Computed values

r2SCAN meta-GGA gives Mn4NiIrAl2 (P-4m2) a magnetization of 0.15 T and a spin polarisation at the Fermi level of -9 %. r2SCAN meta-GGA predicts that TiWCr2 intermetallic (Fm-3m) has a magnetization of 0.37 T and a spin polarisation at the Fermi level of -74 %. r2SCAN meta-GGA gives NiCu (Pnma) a magnetization of 0.25 T and a spin polarisation at the Fermi level of -72 %. r2SCAN meta-GGA predicts that Eu3B8O16 (P-1) has a magnetization of 0.88 T and a spin polarisation at the Fermi level of 100 %.